Calculated properties

At the r²SCAN level, an O atom (bonded to 2 In and 2 Zn; 2.46 Å from the defect) at an O vacancy holding two H (charge 0; as two H on metals; the missing O was bonded to 2 In and 1 Zn; nearest metals In at 2.0 Å, In at 2.1 Å, Zn at 2.2 Å, Ga at 2.9 Å and Zn at 3.3 Å) in non-crystalline InGaZnO4 formed by cooling at 3 kelvin per picosecond (remark: not checked against measurements; a learned potential made the glass; with the core hole its sign may differ) shows an O 1s binding energy shift without final-state effects, relative to the O average in the defect-free film of 0.25 eV and an initial-state contribution to the O 1s binding energy shift, referenced to the same atom with no defect present of 0.56 eV.
At the r²SCAN level, an O vacancy (charge +2) in amorphous InGaZnO_x (In/Ga/Zn molar ratio 2/1/2) (remark: not checked against measurements; a learned potential made the glass; without the cell's charged background, about 0.2 eV higher per unit of positive charge; with the core hole its sign may differ; some sites include a lasting rearrangement of the glass) shows an initial-state O 1s BE shift (avg. over O within 4 Å of the defect vs. same atoms without it, avg. of 16 sites) of 0.14 eV, an initial-state chemical shift of the O 1s binding energy (average for neighbouring O atoms up to 4 Å from the defect, relative to their own defect-free values, lower end of the range over 16 sites) of -0.28 eV and a maximum over 16 defect sites of the mean initial-state O 1s core-level binding-energy shift of O atoms within 4 Å of the defect, relative to the same atoms without the defect of 0.35 eV.